| crystal | method | remark | refractive index at a wavelength of 1550 nm |
|---|---|---|---|
| a-As13Se56S31 (at.%) | r2SCAN with HSE06's shift | a learned potential made the glass | 2.490 |
| amorphous Ge21Se79 | r2SCAN with HSE06's shift | a learned potential made the glass | 2.457 |